Simulation summary

1. hexagonal GeO<sub>2</sub>: r²SCAN (remark: doubtful: it includes the strain energy of another functional's geometry) energy relative to the Pbcn phase 49.85 meV/atom
2. β-MgH<sub>2</sub> (Pa-3): r²SCAN energy relative to the Pbcn phase 34.66 meV/atom
3. bridgmanite (MgSiO<sub>3</sub>) (Pnma): PBE energy relative to the Pbcn phase 207.5 meV/atom
4. rutile TiO2 (P42/mnm): PET-OMAD-S (machine-learned potential) energy relative to the Pbcn phase 2.44 meV/atom